With RPBE at r2SCAN's lattice, we obtain for the H–N complex (H_{i}–N_{O}) in MgO (magnesium oxide) (space group Fm-3m, #225) (Cs configuration, almost trigonal C3v, q = +1) a length of the defect's H-N bond of 1.026 angstrom and a H...O separation between the hydrogen of the defect and the closest acceptor it points towards of 2.172 angstrom.